Computed values

N on O's site in amorphous Ga-Zn oxide (Ga:Zn = 5:1), at an O site originally bonded to Ga at 1.87 Å, Ga at 1.93 Å, Ga at 1.95 Å, Fermi level at the conduction band minimum, against ½N2 and ½O2 by HSE06 (relaxed in HSE06) (remark: a learned potential made the glass; not checked against measurements, and a related check on crystals missed; one site in one model) => formation energy (charge +1) 6.12 eV, formation energy (charge 0) 4.71 eV, formation energy (charge -1) 3.26 eV
interstitial oxygen near the interface of SiO2 on Si3N4, 0.5 Å into the amorphous Si3N4 from interface 1, bonded to 2 Si at charge +1, bonded to 2 Si at charge -2, Fermi level at the VBM of amorphous Si3N4, against O2 molecules by r2SCAN (remark: one site in one model; its depth differs with its charge; not checked against measurements) => formation energy (charge -2) 1.05 eV